According to LDA, orthorhombic GaAl$_2$In$_3$P$_3$Sb$_3$ in Pmm2 (remark: doubtful: it includes the strain energy of another functional's geometry) has a ΔE$_{mix}$ vs. Pmm2 GaAl$_5$P$_3$Sb$_3$ and Pmm2 GaIn$_5$P$_3$Sb$_3$ of 1.127 meV/atom.